Mg4Ag3AuSb4 (space group I-4c2) by DFT-HSE06 → calculated smallest direct gap 0.37 eV
CdZn2TeI2Br2 (space group I-4m2) by r²SCANh → calculated smallest direct gap 2.64 eV, ρ<sub>calc</sub> 4.65 g/cm³, energy relative to competing phases 28 meV per atom
K2PdTeSe (space group Imm2) by DFT-HSE06 → calculated smallest direct gap 2.12 eV
Be2SiS4 (space group I-4) by DFT-r2SCAN → calculated smallest direct gap 2.97 eV
Cs<sub>3</sub>SrSiS<sub>4</sub>I (space group P2<sub>1</sub>) by DFT-HSE06 → calculated smallest direct gap 3.83 eV, calculated band gap including spin-orbit coupling 3.81 eV
AlSi<sub>8</sub>As (space group R3m) by DFT-HSE06 → calculated smallest direct gap 1.92 eV, calculated band gap including spin-orbit coupling 1.09 eV
Na<sub>2</sub>NiF<sub>4</sub> (space group Pbam) by DFT-HSE06 → calculated smallest direct gap 6.30 eV
BeTe (beryllium telluride) (space group P4<sub>2</sub>/mnm) by DFT-r2SCAN → calculated smallest direct gap 2.58 eV [experimental value: BeTe (F-43m): smallest direct gap = 4.1 eV (298 K)]
Sr<sub>3</sub>CaB<sub>8</sub>O<sub>16</sub> (space group P2) by DFT-HSE06 → calculated smallest direct gap 7.02 eV
ordered Ga<sub>0.5</sub>Al<sub>0.5</sub>Cl<sub>2</sub> (space group Pnna) by DFT-HSE06 → calculated smallest direct gap 5.50 eV
Tl<sub>2</sub>Ti<sub>2</sub>O<sub>7</sub> (space group P4<sub>3</sub>2<sub>1</sub>2) by DFT-r2SCAN → calculated smallest direct gap 0.35 eV
CsMg<sub>3</sub>GeSb (space group P4/nmm) by DFT-HSE06 → calculated smallest direct gap 1.01 eV, ρ<sub>calc</sub> 3.84 g/cm³
AgUS<sub>3</sub> (space group Pnma) by DFT-HSE06 → calculated smallest direct gap 1.67 eV, calculated band gap including spin-orbit coupling 1.35 eV
YGeTe<sub>3</sub> (space group Cmc2<sub>1</sub>) by DFT-HSE06 → calculated smallest direct gap 1.60 eV
TlPdF<sub>5</sub> (space group P2<sub>1</sub>2<sub>1</sub>2<sub>1</sub>) by DFT-HSE06 → calculated smallest direct gap 1.96 eV
SrBi<sub>2</sub>O<sub>4</sub> (space group C2/m) by DFT-HSE06 → calculated smallest direct gap 4.11 eV, ρ<sub>calc</sub> 6.69 g/cm³, energy relative to competing phases -31 meV per atom [experimental value: density = 7.392 g/cm³ (from XRD lattice parameters)]
Ta2VWSe6 (space group P6322) by DFT-HSE06 → calculated smallest direct gap 1.13 eV
Ge<sub>15</sub>Si<sub>3</sub>Se<sub>28</sub>S<sub>8</sub> (space group P222) by HSEsol → calculated smallest direct gap 2.12 eV, calculated band gap including spin-orbit coupling 1.92 eV, ρ<sub>calc</sub> 2.72 g/cm³, energy relative to competing phases 52 meV per atom
Ba<sub>4</sub>RuO<sub>6</sub> (space group R-3c) by DFT-HSE06 → calculated smallest direct gap 1.88 eV
ordered Mg<sub>0.5</sub>Cd<sub>0.5</sub>Sb<sub>2</sub> (space group F222) by DFT-HSE06 → calculated smallest direct gap 1.29 eV
CsLaNi<sub>3</sub>Hf<sub>2</sub>Te<sub>6</sub> (space group P31m) by DFT-HSE06 → calculated smallest direct gap 1.86 eV, calculated band gap including spin-orbit coupling 1.17 eV
NaBaMgGaS<sub>4</sub> (space group I-4) by DFT-r2SCAN → calculated smallest direct gap 3.57 eV
ZnSnN<sub>2</sub> (zinc tin nitride) (space group Pmc2<sub>1</sub>) by DFT-HSE06 → calculated smallest direct gap 1.32 eV, calculated band gap including spin-orbit coupling 1.32 eV
MgC2 (space group P42/mnm) by DFT-HSE06 → calculated smallest direct gap 4.01 eV, ρ<sub>calc</sub> 2.10 g/cm³, energy relative to competing phases 408 meV per atom [experimental value: density = 2.1 g/cm³ (tetragonal)]